First-principles data

Compound & Symmetry & Functional & Formation energy [eV/atom] & experiment \\
\hline
TiRuGe & P$\bar{6}$2m & r²SCAN & -0.67 & - \\
K2CuTaS4 & Fddd & r²SCAN & -1.26 & - \\
CaMgC & Pnma & r²SCAN & 0.19 & - \\
HgTe & R$\bar{3}$m & r2SCAN+D4 & -0.01 & HgTe (F-43m): formation enthalpy = -7.6 kcal/mol (298 K) \\
PtIn2Se4 & C2/m & r2SCAN+rVV10 & -0.51 & - \\
YTi$_{2}$O$_{4}$ & Cmcm & r²SCAN & -3.22 & - \\
Cr$_{2}$O$_{3}$F & P2$_{1}$ & r2SCAN+U & -2.35 & - \\
MoIr$_{2}$ & Immm & r²SCAN & -0.24 & - \\
YHf$_{2}$Ir$_{3}$ & P4/mmm & r²SCAN & -0.97 & - \\
Na$_{3}$Ni$_{4}$O$_{8}$ & P2/m & r2SCAN+U & -1.25 & - \\
LiHB$_{2}$O$_{4}$ & P2$_{1}$ & r²SCAN & -2.25 & - \\
LiMn$_{3}$O$_{4}$ & Cmmm & r²SCAN & -2.02 & - \\